Calculated properties

r2SCANh run on akimotoite (MgSiO3) [R-3] finished: calculated smallest direct gap = 7.692 eV [experiment: MgSiO3 (enstatite, Pbca): band gap = 8.8 eV (300 K, normal-incidence specular reflectance)]
PET-OMAD-S (machine-learned potential) run on Mo2WS4TeSe, two-dimensional structure, +3% biaxial strain in its plane finished: E_strained − E_unstrained = 23.48 meV/atom, average in-plane stress (tensile positive) = 3.975 N/m
r²SCAN run on lanarkite-type MoPb2O5 finished: static dielectric constant ε0 = 20.1
r2SCAN+rVV10 run on TiWTe4, two-dimensional structure (remark: doubtful) finished: work function Φ = 4.95 eV